DFT results

Formula, System, Functional, Remark, Result
Ir + Pt system (two neutral atoms in free space), "lowest state found, referenced to the free atoms", scalar-relativistic r2SCAN, "not checked against measurements; lacks spin-orbit coupling, which matters here", interaction energy ΔE_int at 1.1 Å 193.7 eV; interaction energy ΔE_int at 1.2 Å 118.9 eV; interaction energy ΔE_int at 1.3 Å 72.92 eV; interaction energy ΔE_int at 1.4 Å 44.07 eV; interaction energy ΔE_int at 1.5 Å 25.68 eV; interaction energy ΔE_int at 1.6 Å 13.96 eV
an isolated pair of neutral P and Ag atoms, "lowest electronic state found, relative to the separate atoms", scalar-relativistic MP2, not checked against measurements, interaction energy ΔE_int at 0.6 Å 747.2 eV; interaction energy ΔE_int at 0.7 Å 457.6 eV; interaction energy ΔE_int at 0.8 Å 283.2 eV; interaction energy ΔE_int at 0.9 Å 170.9 eV; interaction energy ΔE_int at 1 Å 104.1 eV; interaction energy ΔE_int at 1.1 Å 64.29 eV
He + Cr system (two neutral atoms in free space), "lowest state found, referenced to the free atoms", scalar-relativistic CCSD(T), not checked against measurements, interaction energy ΔE_int at 0.3 Å 492.7 eV; interaction energy ΔE_int at 0.35 Å 336.6 eV; interaction energy ΔE_int at 0.4 Å 236.4 eV; interaction energy ΔE_int at 0.45 Å 170.7 eV; interaction energy ΔE_int at 0.5 Å 126.5 eV; interaction energy ΔE_int at 0.6 Å 74.67 eV
Ti + Kr system (two neutral atoms in free space), "lowest state found, referenced to the free atoms", scalar-relativistic LDA, not checked against measurements, interaction energy ΔE_int at 0.25 Å 8454.5 eV; interaction energy ΔE_int at 0.3 Å 5533.4 eV; interaction energy ΔE_int at 0.35 Å 3843.2 eV; interaction energy ΔE_int at 0.4 Å 2656.0 eV; interaction energy ΔE_int at 0.45 Å 1864.8 eV; interaction energy ΔE_int at 0.5 Å 1351.9 eV
an isolated pair of neutral He and B atoms, "lowest electronic state found, relative to the separate atoms", scalar-relativistic Hartree-Fock, not checked against measurements, interaction energy ΔE_int at 1.2 Å 2.489 eV; interaction energy ΔE_int at 1.3 Å 1.997 eV; interaction energy ΔE_int at 1.4 Å 1.604 eV; interaction energy ΔE_int at 1.5 Å 1.279 eV; interaction energy ΔE_int at 1.6 Å 1.007 eV; interaction energy ΔE_int at 1.8 Å 0.603 eV
Rh + Ag system (two neutral atoms in free space), "lowest state found, referenced to the free atoms", scalar-relativistic Hartree-Fock, not checked against measurements, interaction energy ΔE_int at 0.35 Å 8380.2 eV; interaction energy ΔE_int at 0.4 Å 5742.5 eV; interaction energy ΔE_int at 0.45 Å 4105.6 eV; interaction energy ΔE_int at 0.5 Å 3037.2 eV; interaction energy ΔE_int at 0.6 Å 1736.8 eV; interaction energy ΔE_int at 0.7 Å 999.0 eV
Al + La system (two neutral atoms in free space), "lowest state found, referenced to the free atoms", scalar-relativistic Hartree-Fock, not checked against measurements, interaction energy ΔE_int at 2 Å 4.141 eV; interaction energy ΔE_int at 2.2 Å 1.651 eV; interaction energy ΔE_int at 2.4 Å 0.195 eV
an isolated pair of neutral Se and Hf atoms, "lowest electronic state found, relative to the separate atoms", scalar-relativistic MP2, "not checked against measurements; lacks spin-orbit coupling, which matters here", interaction energy ΔE_int at 1 Å 192.2 eV; interaction energy ΔE_int at 1.1 Å 122.3 eV; interaction energy ΔE_int at 1.3 Å 50.88 eV; interaction energy ΔE_int at 1.4 Å 32.28 eV; interaction energy ΔE_int at 1.5 Å 19.09 eV; interaction energy ΔE_int at 1.6 Å 10.13 eV